Simulation summary

Crystal & System & Theory & Remark & Bond length averaged over the stretching bonds [Å] \\
\hline
(2×1) Si(001) with H termination everywhere else & band of the symmetric Si-H stretch of SiH3 bonded to Si (one mode per cell) at the reacting site after the step Si2H6(g) → Si2H5* + H* (at the two atoms of one dimer (bare Si and bare Si)), 2.4 nm² cell & PBEsol & the product may have lower forms & 1.501 \\
α-cristobalite SiO2(101) with 4.9 single silanols per nm² & band of the Si-O stretch of O bonded to Hf and Si (mixed with the motion of the slab's own bonds; one mode per cell) at the reacting site after the step O-H* + Hf(MeCp)2Me(OMe) → O-Hf(MeCp)2(OMe)* + CH4, 1.6 nm² cell & PBEsol & the product may have lower forms & 1.609 \\